{"formula": "Sc-Zr compound ScZr₃", "sg": "I4/mmm", "xc": "PBE", "density ρ [g/cm³]": 5.69, "E_compound − E_competing phases [meV per atom]": 54, "atomization energy per atom [eV atom⁻¹]": 5.65, "DOS(EF) [per eV per atom]": 1.59}
{"formula": "Li₂Ca₃S₄ (lithium calcium sulfide)", "sg": "R3̄m", "xc": "r²SCAN", "density ρ [g/cm³]": 2.36, "E_compound − E_competing phases [meV per atom]": 2, "atomization energy per atom [eV atom⁻¹]": 4.50}
{"formula": "BaAl2Ge2", "sg": "Pnma", "xc": "r²SCAN", "density ρ [g/cm³]": 4.64, "E_compound − E_competing phases [meV per atom]": -116, "atomization energy per atom [eV atom⁻¹]": 3.89, "DOS(EF) [per eV per atom]": 0.05}
{"formula": "PrCo₂Ge₂ (praseodymium cobalt germanide)", "sg": "I4/mmm", "xc": "r²SCAN", "density ρ [g/cm³]": 7.94, "E_compound − E_competing phases [meV per atom]": -29, "DOS(EF) [per eV per atom]": 0.56}